## BeAs2 (space group P21/c), (001) surface, 11.0 Å film
PBEsol+D3(BJ) results
calculated smallest direct gap: 0.391 eV

## Al5AsN4 (space group Cm), Si_Al center (next to 4 N), sublattice concentration 1/15
WC results
density of states within about 0.4 eV of the Fermi energy: 0.077 states/eV per atom

## Au5FePd6 (space group Cmmm)
PBEsol results
remark: without LO-TO splitting
ω_max(Γ): 201 cm⁻¹

## ZrTi3N2 (space group Amm2), (010) surface, 6.9 Å film
MS1 results
E_vac − EF: 3.54 eV

## Cu2PdPt8 (space group C2/m)
PBEsol results
bulk modulus K: 260 GPa

## Sr2Ag4GaSn3 (space group C222), In substituting for Sn (4-fold site), 1 in 9
HSE06 results
remark: doubtful: it includes the strain energy of another functional's geometry
ΔE_sub: 0.06 eV

## Ag6Au2Rh (space group Immm)
r2SCAN results
average nearest-neighbor distance around Ag (CN = 12): 2.883 Å

## Mg2ZnZr2 (space group I4/mmm)
MACE-MPA-0 (machine-learned potential) results
stiffness matrix element C44: 57.90 GPa
polycrystalline Poisson's ratio ν (Hill average): 0.287
polycrystalline longitudinal sound velocity: 4.585 km s⁻¹
speed of sound (shear waves, polycrystal): 2.506 km s⁻¹
ΘD (elastic): 303.3 K

## SrYGa4 (space group I-4m2), (100) surface, 8.4 Å film
PBEsol results
surface energy γ: 1.07 J m-2

## Gd2AgZn (space group P4/mmm), (110) surface, 7.6 Å film
r2SCAN results
magnetic moment: 3.98 μ_B/atom

## Ga4NP2Sb (space group P3m1)
HSE06 results
remark: doubtful: it includes the strain energy of another functional's geometry
enthalpy of formation: -0.14 eV/atom

## ordered Sn0.6Ge0.4Se2 (space group P-3m1), Ge_Se^0 center (site 5 of 5), pure-element reservoirs, 45-atom supercell
MACE-MPA-0 (machine-learned potential) results
remark: doubtful: it includes the strain energy of another functional's geometry
defect formation energy: -0.76 eV